Calculated properties

Calculations on Bi substituting for Sn in a sheet of SnSb2Te4 (under +1% of biaxial strain in its plane, 1 in 4) with PBE+D3(BJ) (remark: doubtful) yield a total spin magnetic moment of the cell of 0.000 Bohr magnetons and a maximum atom-resolved spin moment of 0.000 Bohr magnetons.
Calculations on a Ga-for-Si substitution (Ga_Si) (site 4 of 4) in HfSi₂N₄ [Pm] (12.5% Ga substitution) with GGA-PBE yield a total spin magnetic moment of the cell of 0.987 Bohr magnetons and a maximum atom-resolved spin moment of 0.223 Bohr magnetons.
With TPSS, we obtain for a neutral Se-on-W antisite in WMoSe4 [P-6m2] (24-atom cell) (remark: doubtful) a total spin magnetic moment of the cell of 0.125 Bohr magnetons and a maximum atom-resolved spin moment of 0.067 Bohr magnetons.
Calculations on C substituting for N (site 2 of 4) in YScAl4N6 [Cm] (1 in 18) with GGA-PBEsol yield a total spin magnetic moment of the cell of 0.998 Bohr magnetons and a maximum atom-resolved spin moment of 0.318 Bohr magnetons.
Calculations on an As-for-O substitution (As_O) (site 1 of 2) in Mg₂ZnO₃ [Immm] (6.67% As substitution) with WC yield a total spin magnetic moment of the cell of 1 Bohr magnetons and a maximum atom-resolved spin moment of 0.501 Bohr magnetons.
With GGA-PBEsol, we obtain for a neutral W vacancy (6-fold site) in CuGaW2O8 [P2] (24-atom cell) a total spin magnetic moment of the cell of 2 Bohr magnetons and a maximum atom-resolved spin moment of 0.389 Bohr magnetons.
With TPSS, we obtain for a neutral O interstitial (Oᵢ) in K2NiF4-type Sr₂MnO₄ (calculated in a cell of 28 atoms) a total spin magnetic moment of the cell of 0.001 Bohr magnetons and a maximum atom-resolved spin moment of 2.519 Bohr magnetons.
With vdW-DF-cx, we obtain for a Sb-for-S substitution (Sb_S) in CsCrS₂ [R3̄m] (1 out of 14) (remark: doubtful: the moment doesn't fit the electron count, so bands are partly filled on this k-mesh) a total spin magnetic moment of the cell of 20.14 Bohr magnetons and a maximum atom-resolved spin moment of 3.164 Bohr magnetons.
With GGA-PBEsol, we obtain for a Bi-for-Se substitution (Bi_Se) in a sheet of WSSe (25% Bi substitution) (remark: doubtful: the moment doesn't fit the electron count, so bands are partly filled on this k-mesh) a total spin magnetic moment of the cell of 0.750 Bohr magnetons and a maximum atom-resolved spin moment of 0.081 Bohr magnetons.
Calculations on an As-for-S substitution (As_S) (next to 3 Cd and 1 Mg) in ordered Mg₀.₅Cd₀.₅S [P3m1] (1 out of 18) with SCAN yield a total spin magnetic moment of the cell of 1 Bohr magnetons and a maximum atom-resolved spin moment of 0.287 Bohr magnetons.
Calculations on a neutral N interstitial (Nᵢ) in Ti₂N₂O [Cmc2₁] (calculated in a cell of 30 atoms) with r²SCAN yield a total spin magnetic moment of the cell of 1 Bohr magnetons and a maximum atom-resolved spin moment of 0.161 Bohr magnetons.
With GGA-PBE, we obtain for a neutral missing Lu atom (v_Lu) in RbLuO₂ [R3̄m] (calculated in a cell of 28 atoms) a total spin magnetic moment of the cell of 3 Bohr magnetons and a maximum atom-resolved spin moment of 0.240 Bohr magnetons.
Calculations on an As-for-Se substitution (As_Se) (site 1 of 3) in ordered CdS₀.₂₅Se₀.₇₅ [Cm] (1 out of 12) with r²SCAN (remark: doubtful: the moment doesn't fit the electron count, so bands are partly filled on this k-mesh) yield a total spin magnetic moment of the cell of 0.775 Bohr magnetons and a maximum atom-resolved spin moment of 0.215 Bohr magnetons.
With PBE+D3(BJ), we obtain for a neutral Al-on-P antisite (site 2 of 2) in Al2PAs [R3m] (32-atom cell) (remark: doubtful: the moment doesn't fit the electron count, so bands are partly filled on this k-mesh) a total spin magnetic moment of the cell of 0.626 Bohr magnetons and a maximum atom-resolved spin moment of 0.236 Bohr magnetons.
Calculations on a neutral missing Al atom (v_Al) (site 3 of 3) in Al₂O₃ [R3̄] (calculated in a cell of 40 atoms) with RPBE yield a total spin magnetic moment of the cell of 3 Bohr magnetons and a maximum atom-resolved spin moment of 0.356 Bohr magnetons.
Calculations on a neutral La antisite on the Cu site (La_Cu) in delafossite LaCuO₂ (calculated in a cell of 32 atoms) with r²SCAN (remark: doubtful) yield a total spin magnetic moment of the cell of 0.222 Bohr magnetons and a maximum atom-resolved spin moment of 0.014 Bohr magnetons.
Calculations on a C-for-N substitution (C_N) (site 2 of 6) in ordered Al₀.₅In₀.₅N [P3m1] (1 out of 24) with PBE+D3(BJ) (remark: doubtful) yield a total spin magnetic moment of the cell of 0.376 Bohr magnetons and a maximum atom-resolved spin moment of 0.095 Bohr magnetons.
With MS2, we obtain for a W-for-Re substitution (W_Re) in CsReO₄ [Fddd] (1 out of 4) a total spin magnetic moment of the cell of 1 Bohr magnetons and a maximum atom-resolved spin moment of 0.164 Bohr magnetons.
With GGA-PBE, we obtain for a Mn-for-Cu substitution (Mn_Cu) (next to 4 Cu and 8 Ni) in Cu₃Ni₅ [I4/mmm] (16.7% Mn substitution) a total spin magnetic moment of the cell of 7.968 Bohr magnetons and a maximum atom-resolved spin moment of 3.340 Bohr magnetons.
With r²SCAN, we obtain for a neutral Mg vacancy in MgCdSe2 [P3m1] (36-atom cell) (remark: doubtful: the moment doesn't fit the electron count, so bands are partly filled on this k-mesh) a total spin magnetic moment of the cell of 1.55 Bohr magnetons and a maximum atom-resolved spin moment of 0.198 Bohr magnetons.
Calculations on a Sc-for-Mg substitution (Sc_Mg) in Mg₂OsH₆ [Fm3̄m] (1 out of 16) with r²SCAN (remark: doubtful: the moment doesn't fit the electron count, so bands are partly filled on this k-mesh) yield a total spin magnetic moment of the cell of 0.777 Bohr magnetons and a maximum atom-resolved spin moment of 0.219 Bohr magnetons.
Calculations on a neutral missing Ni atom (v_Ni) in ilmenite-type MnNiO₃ (calculated in a cell of 40 atoms) with RPBE yield a total spin magnetic moment of the cell of 8 Bohr magnetons and a maximum atom-resolved spin moment of 2.536 Bohr magnetons.
With r²SCAN, we obtain for a F-for-O substitution (F_O) (site 1 of 2) in Cs₃TaO₈ [I4̄2m] (1 out of 16) a total spin magnetic moment of the cell of 1 Bohr magnetons and a maximum atom-resolved spin moment of 0.426 Bohr magnetons.
With LDA, we obtain for a Be-for-B substitution (Be_B) in zinc-blende BP (1 out of 27) (remark: doubtful) a total spin magnetic moment of the cell of 0.000 Bohr magnetons and a maximum atom-resolved spin moment of 0.000 Bohr magnetons.